Calculated properties

Compound, Symmetry, Theory, Remark, Energy of mixing from MgSeO4 and CdSeO4 in the Cmcm structure [meV/atom]
MgCdSe2O8, C2/m, HSE06, doubtful: it includes the strain energy of another functional's geometry, -4.587